First-principles data

* In2O3 (Ia-3) with I on 2.08% of the O sites (9.5×10²⁰ cm⁻³), periodic array of neutral dopants, at the undoped r2SCAN lattice, no spin-orbit coupling: TASK on r2SCAN geometries (remark: not checked against measurements) EF − EC 1.104 eV